Computed values

Sr2PO3N (C2/m)
functional: r2SCAN+U ΔSCF, scaled to measurement
estimated energy of Eu²⁺'s lowest 4f-5d absorption: 2.53 eV

tetragonal RbBF4 (P4_2/nmc, no. 137)
functional: r2SCAN+U ΔSCF, scaled to measurement
estimated energy of Eu²⁺'s lowest 4f-5d absorption: 3.83 eV

tetragonal Sr3AlO4F (I4/mcm, no. 140)
functional: r2SCAN+U ΔSCF, scaled to measurement
estimated energy of Eu²⁺'s lowest 4f-5d absorption: 2.61 eV

tetragonal BaBrCl (P4/nmm, no. 129)
functional: r2SCAN+U ΔSCF, scaled to measurement
estimated energy of Eu²⁺'s lowest 4f-5d absorption: 3.26 eV

cubic LiSrF3 (Pm-3m, no. 221)
functional: r2SCAN+U ΔSCF, scaled to measurement
estimated energy of Eu²⁺'s lowest 4f-5d absorption: 3.59 eV

cubic KNaSiF6 (F-43m, no. 216)
functional: r2SCAN+U ΔSCF, scaled to measurement
estimated energy of Eu²⁺'s lowest 4f-5d absorption: 3.34 eV